atomic O adsorbed on Ru(10-15) precovered with 2.4 Me-amd per nm² (1.69 nm² cell, Me-amd: N,N'-dimethylacetamidinate) was studied in rev-vdW-DF2, where its shortest O–Ru bond length between adsorbate and surface equals 1.90 Å.